Calculated properties

With r2SCANh, we obtain for wolframite indium tantalate a calculated direct gap E_g^dir of 5.37 eV, a calculated band gap including spin-orbit coupling of 5.17 eV, a D_calc of 8.30 g cm⁻³ and an E_compound − E_competing phases of -64 meV per atom.
With r2SCAN+U, we obtain for tetragonal Cs2CoPdF6 (P4/mmm) a calculated E_gap of 1.8 eV.
Calculations on CsCl-type ammonium fluoride with r2SCAN+rVV10 yield a formation enthalpy of -1.0 eV atom⁻¹. Experiment gives NH4F (solid, P63mc) a formation enthalpy of -463.96 kJ/mol (298 K).
Calculations on monoclinic La2Ti2Ge2O11 (C2/m) with DFT (r2SCAN) yield a mean atomic volume of 12 Å³ per atom.
With DFT (r2SCAN), we obtain for tetragonal ScZrIn2 (P4/mmm) a net spin moment of 0.1 Bohr magnetons per atom.
Calculations on tetragonal zircon bismuth vanadate (I4_1/amd) with r2SCAN+rVV10 yield a formation enthalpy of -2.2 eV atom⁻¹.
With DFT (r2SCAN), we obtain for rhombohedral RbCrSe2 (R-3m) a formation enthalpy of -1.1 eV atom⁻¹.
With PBE0, we obtain for Cs2NaLuF6 (Fm-3m) a formation enthalpy of -3.5 eV atom⁻¹.